Calculated properties

[HSE06-D3(BJ)//r2SCAN+rVV10] a-Si₃N₄ surface model with 4.3 NH₂ sites and 4.3 NH sites per nm², etch step (*N)2SiF2 + HF(g) + HF(g) → (*N)SiF3 + *NH + HF(g) (HF breaking the Si-N back bond, with a second HF as the proton's relay; once the site has reacted with 1 HF), Si site with initial bond lengths Si-F 1.59, 1.61 Å and Si-N 1.73, 1.75 Å, breaking the 1.73 Å bond, 1.16 nm² cell (remark: r2SCAN+rVV10 missed its lab check on barriers; a higher saddle may lie on the way; its edge-sharing tetrahedra may be unusually reactive; one patch of a glass that a learned potential made; one site of one small amorphous model; the surface is metastable, as it has a lower form): transition-state energy relative to the separated reactants = 0.09 eV, ΔE‡_rev (adsorbed products → TS) = 0.92 eV